DFT results

isolated neutral H–I atom pair, energies in the center-of-mass system, collision at zero impact parameter, lowest state found / scalar-relativistic r2SCAN (remark: not checked against measurements) / r$_{min}$ at 1 eV: 1.159 Å / r$_{min}$ at 3 eV: 1.098 Å / r$_{min}$ at 10 eV: 0.965 Å / r$_{min}$ at 30 eV: 0.781 Å / r$_{min}$ at 100 eV: 0.544 Å / r$_{min}$ at 300 eV: 0.3615 Å
isolated neutral N–Os atom pair, energies in the center-of-mass system, collision at zero impact parameter, lowest state found / scalar-relativistic ωB97M-V (remark: not checked against measurements; lacks spin-orbit coupling, which matters here) / r$_{min}$ at 1 eV: 1.289 Å / r$_{min}$ at 3 eV: 1.254 Å / r$_{min}$ at 10 eV: 1.169 Å / r$_{min}$ at 30 eV: 1.037 Å / r$_{min}$ at 100 eV: 0.848 Å
isolated neutral Se–La atom pair, energies in the center-of-mass system, collision at zero impact parameter, lowest state found / scalar-relativistic LDA (remark: not checked against measurements) / r$_{min}$ at 1000 eV: 0.681 Å / r$_{min}$ at 3000 eV: 0.480 Å
isolated neutral Mg–Re atom pair, energies in the center-of-mass system, collision at zero impact parameter, lowest state found / scalar-relativistic MP2 (remark: not checked against measurements; lacks spin-orbit coupling, which matters here) / r$_{min}$ at 3 eV: 1.994 Å / r$_{min}$ at 10 eV: 1.618 Å / r$_{min}$ at 30 eV: 1.311 Å / r$_{min}$ at 100 eV: 1.021 Å
isolated neutral Cd–Ta atom pair, energies in the center-of-mass system, collision at zero impact parameter, lowest state found / scalar-relativistic LDA (remark: not checked against measurements; lacks spin-orbit coupling, which matters here) / r$_{min}$ at 1 eV: 2.181 Å / r$_{min}$ at 3 eV: 2.011 Å / r$_{min}$ at 10 eV: 1.756 Å / r$_{min}$ at 30 eV: 1.494 Å / r$_{min}$ at 100 eV: 1.209 Å
isolated neutral Cr–Mo atom pair, energies in the center-of-mass system, collision at zero impact parameter, lowest state found / scalar-relativistic Hartree-Fock (remark: not checked against measurements) / r$_{min}$ at 3000 eV: 0.4081 Å
isolated neutral Be–Sb atom pair, energies in the center-of-mass system, collision at zero impact parameter, lowest state found / scalar-relativistic ωB97M-V (remark: not checked against measurements) / r$_{min}$ at 1 eV: 1.777 Å / r$_{min}$ at 3 eV: 1.636 Å / r$_{min}$ at 10 eV: 1.392 Å / r$_{min}$ at 30 eV: 1.102 Å / r$_{min}$ at 100 eV: 0.809 Å / r$_{min}$ at 300 eV: 0.587 Å
isolated neutral Ar–Ti atom pair, energies in the center-of-mass system, collision at zero impact parameter, lowest state found / scalar-relativistic ωB97M-V (remark: not checked against measurements) / r$_{min}$ at 1 eV: 2.241 Å / r$_{min}$ at 3 eV: 1.903 Å / r$_{min}$ at 10 eV: 1.582 Å / r$_{min}$ at 30 eV: 1.281 Å / r$_{min}$ at 100 eV: 0.952 Å / r$_{min}$ at 300 eV: 0.716 Å